Crystal	Symmetry	System	Functional	Remark	Result
Sm7Mn9O28	Pm, No. 6	temperature: 300	Boltzmann equation in r2SCAN+U	-	mean width of the phonons, as a share of their frequency, in r2SCAN+U at 300 K 4.4 %; share of the lattice thermal conductivity that is tunnelling between modes at 300 K by the Boltzmann equation in r2SCAN+U 41.56 %
stibnite-type Bi2S3	-	carriers: holes	DFT-HSE06	-	least vertical distance from the holes' band to the next, near its edge, in HSE06 0.00 eV; ratio of the heaviest to the lightest hole mass within the layers in HSE06 1.2; hole mass in the lightest direction within the layers in HSE06 1.15 mₑ
CuBeAuSiTe4	I-4, No. 82	-	HSE06+D3	-	calculated band gap 1.34 eV
Sc3N2	P-3m1, No. 164	-	DFT-PBEsol	-	phonon-limited resistivity at 300 K 16.2 μΩ cm
Ca2As2O7	Imma	-	G0W0 from r2SCAN (with r2SCAN's spin-orbit coupling added)	-	calculated least direct gap by G0W0 with spin-orbit coupling 4.18 eV; calculated excess of the least direct gap over the band gap by G0W0 with spin-orbit coupling 0.32 eV
MgAl5	P6_3/mmc, No. 194	-	DFT-r2SCAN	-	ratio of the second-greatest to the greatest of the three principal plasma energies 0.94; share of sunlight that a flat surface absorbs 9 %; transmittance of daylight through a film 10 nm thick 10 %; plasmonic quality −ε1/ε2 at 633 nm 2.90; reflectance at 633 nm 92 %; contrast of the reflectance between polarisations at 633 nm 2 points
Pb2SnGeTe4	Cm, No. 8	-	DFT-HSE06	-	calculated least direct gap 0.91 eV; density 7.11 g/cm³
Mn5Ti3Ge2O20	P2/m, No. 10	-	r2SCAN+U	-	formation energy -2.28 eV per atom
KCuO2	Cmcm, No. 63	temperature: 300, mass of: K, mass: 12.0	Boltzmann equation in r2SCAN+U, with K's mass set to 12	-	mean lattice thermal conductivity at 300 K by the Boltzmann equation in r2SCAN+U, with one element's mass changed 7.94 W/(m K); lattice thermal conductivity in its best direction at 300 K by the Boltzmann equation in r2SCAN+U, with one element's mass changed 17.38 W/(m K); lattice thermal conductivity in its worst direction at 300 K by the Boltzmann equation in r2SCAN+U, with one element's mass changed 2.38 W/(m K); ratio of the best direction's lattice thermal conductivity to the worst's at 300 K by the Boltzmann equation in r2SCAN+U, with one element's mass changed 7.30; mean lattice thermal conductivity with one isotope of each element at 300 K by the Boltzmann equation in r2SCAN+U, with one element's mass changed 8.00 W/(m K); mean width of the phonons, as a share of their frequency, at 300 K by the Boltzmann equation in r2SCAN+U, with one element's mass changed 2.83 %
Os2TaGa	Fm-3m, No. 225	-	Meep, on r2SCAN+rVV10	-	contrast of the mask's dense lines 92.0 %; mask's difference in best focus between two pitches 7.9 nm
Be6SiO8	P-42m, No. 111	temperature: 300	Boltzmann equation in r2SCAN	-	mean lattice thermal conductivity at 300 K by the Boltzmann equation in r2SCAN 103.06 W/(m K); lattice thermal conductivity in its worst direction at 300 K by the Boltzmann equation in r2SCAN 100.74 W/(m K); ratio of the best direction's lattice thermal conductivity to the worst's at 300 K by the Boltzmann equation in r2SCAN 1.07; mean width of the phonons, as a share of their frequency, at 300 K by the Boltzmann equation in r2SCAN 0.25 %; share of the lattice thermal conductivity that is tunnelling between modes at 300 K by the Boltzmann equation in r2SCAN 0.46 %
RhO2	I4/m, No. 87	-	r2SCAN+rVV10	-	bulk modulus 139 GPa
Ba2SrCa2Ge2N6	C2/m, No. 12	-	DFT-r2SCAN	-	formation energy -0.77 eV per atom
CaCuO3(110)	Pnma, No. 62	-	DFT-r2SCAN	perhaps lowered by a distortion	surface energy 0.97 J/m²
FeNi6Zn	Fm-3m, No. 225	-	DFT-r2SCAN	-	density 9.02 g/cm³; energy above competing phases 14 meV/atom; cohesive energy 4.36 eV/atom; states at Fermi level 0.49 per eV per atom
TaSbO5	Cc, No. 9	-	DFT-r2SCAN	-	volume 11.8 Å³ per atom
Nb2Ge	Pnma, No. 62	-	linear response in r2SCAN	-	electron-phonon coupling λ 0.27
Cd2AuAlS4	I-42m	(101) surface	DFT-r2SCAN	may be polar	surface energy 0.50 J/m²
K2Al4GeSiAs2	P3m1, No. 156	-	r2SCAN+rVV10	-	shear modulus 32 GPa; Young's modulus 78 GPa
SrFe2O4	Cmc2_1, No. 36	-	DFT-HSE06	-	calculated least direct gap 4.62 eV; calculated band gap with spin-orbit coupling 4.59 eV
HgTe6	C2	-	DFT-HSE06	-	calculated band gap 1.09 eV
BeGa2O4	Pnma	-	DFT-r2SCAN	-	formation energy -2.30 eV per atom
Ag2HgSiTe4	Pc	-	DFT-r2SCAN	-	lattice thermal conductivity in its best direction at 300 K by the Boltzmann equation in r2SCAN 0.48 W/(m K)
Cs3GaS3	C2/m, No. 12	temperature: 300	Boltzmann equation in PET-MAD, on a structure that the potential relaxed and DFT didn't	-	mean lattice thermal conductivity at 300 K by the Boltzmann equation in a learned potential 0.54 W/(m K); lattice thermal conductivity in its best direction at 300 K by the Boltzmann equation in a learned potential 0.65 W/(m K); lattice thermal conductivity in its worst direction at 300 K by the Boltzmann equation in a learned potential 0.42 W/(m K); ratio of the best direction's lattice thermal conductivity to the worst's at 300 K by the Boltzmann equation in a learned potential 1.55; mean lattice thermal conductivity with one isotope of each element at 300 K by the Boltzmann equation in a learned potential 0.54 W/(m K); mean width of the phonons, as a share of their frequency, at 300 K by the Boltzmann equation in a learned potential 5.55 %